Calculated properties

amorphous In-Ga-Zn oxide (In:Ga:Zn = 4:2:3), O atom (bonded to 1 In, 1 Ga and 1 Zn; 3.57 Å from the defect) at interstitial H (charge -1; as a hydroxyl; nearest metals Ga at 2.3 Å, Zn at 2.5 Å, Zn at 2.5 Å, Zn at 2.5 Å and Ga at 2.6 Å) by LAK on r2SCAN geometries (remark: such values missed their lab check; a learned potential made the glass; it may ionize in a larger cell; metals trap two of the electrons, and in HSE06 such forms are almost never as stable as charge +1) → ¹⁷O C_Q 5.30 MHz
the intermediate in the aqueous cleavage of the Si-O bond of Si(OSiH3)2(OH)-OH (a cluster model of SiO2) by F⁻, 3 further explicit waters, etchant at 1 mol/L, associative path; at this point: adduct by B3LYP-D4/C-PCM → Si(central)–O(leaving) bond length 1.688 Å, Si–F bond distance (new bond) 1.767 Å, angle between the newly formed bond and the leaving-group bond 89 degrees
B-Nb2O5 (C2/c), interstitial B by DD-RSH-CAM → shortest B–O bond length, q = +3 1.38 Å, shortest B–O bond length, q = +2 1.37 Å, shortest B–O bond length, q = +1 1.36 Å
CH$_{2}$CCHC* dissociation to CHCCHC* + H* on the IrAl(110) surface exposing both Al and Ir by rev-vdW-DF2 → length of the breaking C-H bond in the transition state 1.49 Å, modulus of the imaginary harmonic frequency of the transition structure on a rigid slab 817 cm^-1, net adsorbate charge at the transition state from Bader analysis -1.22 e, ΔE$_{ZPE}$‡ for the forward reaction -0.17 eV
intermediate in the aqueous cleavage of the Si-O bond of Si(OSiH3)F2-OSiH3 (a cluster model of SiO2) by OH⁻ with N(CH3)4⁺, 3 further explicit waters, etchant at 1 mol/L, its parts already together, associative path; at this point: adduct by B3LYP-D4/C-PCM → Si(central)–O(leaving) bond length 1.661 Å
H$_{3}$PO$_{4}$ attack on SiH$_{3}$–OSiH$_{3}$ (molecular model of hydridosilsesquioxane) in water with cleavage of the Si–O bond, 3 additional explicit water molecules, 1 M etchant, direct pathway without adduct formation by r2SCAN-D4/SMD//B3LYP-D4 (remark: this method missed its lab check; the change with temperature is unreliable; a lower path may exist) → log10 of the per-bond transition state theory rate in s⁻¹ at 80 °C in 1 M etchant 3.6, log10 of the per-bond transition state theory rate in s⁻¹ at 160 °C in 1 M etchant 3.6
a-InGaZnO$_{4}$ cooled at a rate of 270 × 10¹² K/s, Ga atom (bonded to 4 O at 1.81 to 1.94 Å), pristine structure from quench run 3 by r2SCAN meta-GGA (remark: such values missed their lab check; a learned potential made the glass) → NQCC C_Q for Ga-71 22.7 MHz, electric field gradient asymmetry parameter 0.37
rutile MgF$_{2}$, Si in an interstitial position (Si$_{\mathrm{i}}$) by r2SCAN meta-GGA (remark: the spin is unsure; a lower state may be missing) → Si local moment for q = +1 (PAW sphere) 0.30 μB, Si local moment for q = -1 (PAW sphere) 0.27 μB, Si local moment for q = -3 (PAW sphere) 0.24 μB
Σ33 [1$\bar{1}$0](118) symmetric tilt CSL boundary in BCC W by r2SCAN meta-GGA (remark: not checked against measurements) → ideal work of separation 5.86 J/m^2
bare Ru(0001), reaction HfCp(NMe2)3 → Hf(C5H5)(NMe2)2* + NMe2* (HfCp(NMe2)3 = (cyclopentadienyl)tris(dimethylamido)hafnium) at a full inhibitor layer of acetic acid (bound by AcOH → C2H3O2* + ½ H2; 7.6 per nm²), less one molecule per cell,, 1.57 nm² cell by optB88-vdW//r2SCAN+rVV10 (remark: not checked against measurements; from a constrained structure, not a true saddle) → transition-state energy referenced to the reactants at infinite separation 3.28 eV, activation energy from the adsorbed state 4.09 eV, ΔE$_{TS}$, inhibited minus uninhibited surface, each at its best site 4.99 eV
the aqueous cleavage of the Si-Si bond of SiH(OH)-SiH2 in the ring SiH(OH)(SiH2)4 (a cluster model of amorphous silicon) by HF2⁻, 3 further explicit waters, etchant at 1 mol/L, associative path by LC-ωPBE-D3(BJ)/SMD//B3LYP-D4 (remark: this method missed its lab check; the change with temperature is unreliable) → log10 of the per-bond transition state theory rate in s⁻¹ at 80 °C in 1 M etchant 0.8
ligand exchange [Mn(H$_{2}$O)$_{6}$]²⁺ + C$_{2}$H$_{6}$O$_{7}$P$_{2}$²⁻ ⇄ [Mn(C$_{2}$H$_{6}$O$_{7}$P$_{2}$)(H$_{2}$O)$_{4}$]⁰ + 2 H$_{2}$O in aqueous medium, ligand, in any protonation state: 1-hydroxyethane-1,1-diphosphonate by ωB97M-V/SMD//B3LYP-D4 with 12 explicit outer waters (remark: this method missed its lab check; the method's mean absolute error on like measurements is 1.8 log units) → log K for binding at 25 °C 5.7, Δ$_{r}$G° at 25 °C -32.3 kJ/mol